Formula  Space group  Theory  Remark  Volume [A^3/atom]
AgHgCdSiS₄  I4̄  MACE-MPA-0 (machine-learned potential)  doubtful: it relaxed to a cell whose proportions differ from the given one's by over 8%  24.4